Calculated properties

compound & space group & case & method & result \\
\hline
AuIn & Pnma & +1.2% uniaxial strain along [100] & MACE-MPA-0 (machine-learned potential) & mean atomic volume 22.2 A^3/atom \\
CrVP & P-62m & - & MACE-MPA-0 (machine-learned potential) & mean atomic volume 11.8 A^3/atom \\
zinc selenate & I41/a & uniaxial strain ε = +1.5% along [100] & rev-vdW-DF2 & strong optical absorption onset E_onset at 10 μm⁻¹ 3.481 eV; reflectance R at λ = 589 nm 14.22 %; 589 nm refractive index 2.211; imaginary part of the refractive index at 589 nm 0.001; 193 nm refractive index 2.118; imaginary part of the refractive index at 193 nm 0.521 \\
CoRhSr2Si2 & P-4m2 & +2.4% equibiaxial strain in (001) & PET-OMat-S (machine-learned potential) & mean atomic volume 24.0 A^3/atom \\